## chalcopyrite AgGaTe₂, temperature: 300, doping: 20
r2SCAN with spin-orbit coupling results
peak thermoelectric power factor (PF) for electrons at 300 K with a constant relaxation time of 10 fs: 1.0 μW/(cm K²)
best-axis power factor S²σ at optimal electron doping at 300 K for a relaxation time of 10 fs: 1.1 μW/(cm K²)
transport effective mass of holes for p = 10²⁰ cm⁻³ at 300 K: 0.53 m_e
peak thermoelectric power factor (PF) for holes at 300 K with a constant relaxation time of 10 fs: 4.8 μW/(cm K²)
maximum p-type power factor along the best axis at 300 K (τ = 10 fs): 5.3 μW/(cm K²)

## monoclinic Hg₂MgTe₃ (Cc, no. 9), temperature: 300, doping: 20
r2SCAN with spin-orbit coupling results
peak thermoelectric power factor (PF) for electrons at 300 K with a constant relaxation time of 10 fs: 0.9 μW/(cm K²)
best-axis power factor S²σ at optimal electron doping at 300 K for a relaxation time of 10 fs: 0.9 μW/(cm K²)
transport effective mass of holes for p = 10²⁰ cm⁻³ at 300 K: 0.61 m_e
peak thermoelectric power factor (PF) for holes at 300 K with a constant relaxation time of 10 fs: 5.7 μW/(cm K²)
maximum p-type power factor along the best axis at 300 K (τ = 10 fs): 5.8 μW/(cm K²)